Cu2SSe (P4mm) by DFT (LDA) → wavenumber of the lowest-lying optical phonon at the Brillouin zone centre (negative if imaginary) 133.6 cm⁻¹
TiMoS3Se (P3m1) by DFT (LDA) → wavenumber of the lowest-lying optical phonon at the Brillouin zone centre (negative if imaginary) 28.20 cm⁻¹
TiHfCN (P4/mmm), +1% biaxial strain in the (001) plane by PET-OMat-S (machine-learned potential) → wavenumber of the lowest-lying optical phonon at the Brillouin zone centre (negative if imaginary) 219.5 cm⁻¹
CoPtAl2 (P4/mmm) by SevenNet-0 (machine-learned potential) → wavenumber of the lowest-lying optical phonon at the Brillouin zone centre (negative if imaginary) 45.63 cm⁻¹
BaPbH6 (R-3m) by SevenNet-0 (machine-learned potential) → wavenumber of the lowest-lying optical phonon at the Brillouin zone centre (negative if imaginary) -56.95 cm⁻¹
Sn4SSeTe2 (C2/m) by PET-OMAD-S (machine-learned potential) → wavenumber of the lowest-lying optical phonon at the Brillouin zone centre (negative if imaginary) 23.58 cm⁻¹
Hf5TiC2N4 (P-3m1) by MACE-MPA-0 (machine-learned potential) → wavenumber of the lowest-lying optical phonon at the Brillouin zone centre (negative if imaginary) 67.69 cm⁻¹
InAl3As4 (P-4m2), lattice parameters set to GaAl3As4 values by GFN1-xTB (tight binding) → wavenumber of the lowest-lying optical phonon at the Brillouin zone centre (negative if imaginary) -42.00 cm⁻¹